Computed values

compound & space group & system & method & remark & A$_{iso}$(⁶⁹Ga) [MHz] & Ga-69 dipolar hyperfine constant A$_{dip}$ (A∥ = A$_{iso}$ + 2A_dip) [MHz] \\
\hline
wurtzite GaN & P63mc & Sn on Ga's site next to a vacancy of Ga, charge +1, spin 3/2, about Cs symmetry, nucleus: Ga with 4 N at 1.92 to 1.95 Å, 3.91 Å from the atom with the most spin, mean of 2 alike & r2SCAN on HSE06 geometries & the ground state is unsure; the isotropic part lacks core polarization; in a test radical the isotropic part was over 25% off the all-electron value & -36.7 & -0.34 \\
beta-Ga$_2$O$_3$ & C2/m & magnesium–beryllium defect pair (Mg$_{Ga}$–Be$_{Ga}$), charge -1, spin 1/2, on the Ga site with 4 O at a mean 1.84 Å and the Ga site with 6 O at a mean 2.00 Å, about C1 symmetry, nucleus: Ga with 4 O at 1.83 to 1.86 Å, 3.53 Å from the atom with the most spin & HSE06 & the isotropic part lacks core polarization & -11.7 & 0.40 \\
zinc-blende GaAs & F-43m & O on As's site next to Si on Ga's site, charge -1, spin 1/2, about Cs symmetry, nucleus: Ga with 4 As at 2.46 to 2.48 Å, 4.48 Å from the atom with the most spin, mean of 2 alike & PBEsol on HSE06 geometries & this charge is never the stable one; not a gapped ground state in this method; the isotropic part lacks core polarization & 124 & 3.74 \\